Calculated properties

With r²SCAN+rVV10//rev-vdW-DF2, we obtain for SiI3CH2CHCH2* ⟶ SiI2CH2CHCH2* + I* at the Si-terminated (011) facet of PtSi (lattice constants b < a < c) (remark: not checked against measurements) a reaction energy E_rxn, non-interacting separate adsorbates of -1.65 eV.
With rev-vdW-DF2, we obtain for the dissociation step *Mo(PF2)(PF3)3 → *Mo(PF3)3 + *PF2 on the (110) facet of Mo (remark: this method puts whole depositions too far uphill) a reaction energy E_rxn, non-interacting separate adsorbates of -0.36 eV.
Calculations on splitting of chemisorbed Mo(OH) into adsorbed MoO and a hydrogen adatom on Si-terminated MoSi2(112) with the tetragonal structure with r²SCAN+rVV10//rev-vdW-DF2 (remark: this method puts whole depositions too far uphill) yield a reaction energy E_rxn, non-interacting separate adsorbates of -0.40 eV.
Calculations on cyclo[C(CH2CH3)CHCH(O)CHCH]* + * → cyclo[C(CHCH3)CHCH(O)CHCH]* + H* over Ru(10-11) with r²SCAN+rVV10//rev-vdW-DF2 (remark: not checked against measurements) yield a reaction energy E_rxn, non-interacting separate adsorbates of -0.75 eV.
Calculations on the reaction O-H* + HfCp(OMe)3 → O-Hf(OMe)3* + CpH (HfCp(OMe)3 = (cyclopentadienyl)trimethoxohafnium) at a full inhibitor layer of bis(dimethylamino)dimethylsilane (bound by SiMe2(NMe2)2 + H* → SiC4H12N* + C2H7N; 1.7 per nm²), less one molecule per cell, on amorphous HfO2 with 6.7 OH per nm² (1.19 nm² cell) with r²SCAN+rVV10 (remark: not checked against measurements; one patch of a glass that a learned potential made) yield a ΔEr for forming the adsorbed products from the non-interacting reactants of -1.37 eV and an energy of the separated products relative to the separated reactants of -0.67 eV.
Calculations on the surface reaction CHCHCH_ads → CHCHC_ads + H_ads on single-crystal Rh(211) with rev-vdW-DF2 (remark: not checked against measurements) yield a reaction energy E_rxn, non-interacting separate adsorbates of -0.53 eV.
Calculations on the reaction MoF6 → MoF5* + F* at a full inhibitor layer of acetic acid (bound by AcOH + NH2* → C2H3O2* + NH3; 4.3 per nm²) on amorphous Si3N4 with 4.3 NH2 and 4.3 NH per nm² (1.16 nm² cell) with rev-vdW-DF2//r²SCAN+rVV10 (remark: not checked against measurements; its edge-sharing tetrahedra may be unusually reactive; one patch of a glass that a learned potential made; the slab has a lower form) yield a ΔEr for forming the adsorbed products from the non-interacting reactants of -0.75 eV.
With RPBE//rev-vdW-DF2, we obtain for the reaction Ni(iPr-amd)* + H* → Ni* + HiPr-amd* on Ni/Si-terminated NiSi(111) (HiPr-amd: N,N'-diisopropylacetamidine, iPr-amd: N,N'-diisopropylacetamidinate) (remark: this method puts whole depositions too far uphill) a reaction energy E_rxn, non-interacting separate adsorbates of 0.73 eV.